Computed values

intermediate species in the vapor-phase ligand exchange of In(CH₃)₃ with Al(CH₃)₂Cl producing In(CH₃)₂Cl and Al(CH₃)₃, singlet, with both the old and the new bonds; PW6B95-D3(BJ)//ωB97X-D3(BJ) (remark: not checked against measurements); enthalpy relative to the separated reactants at 298 K: -83.6 kJ mol⁻¹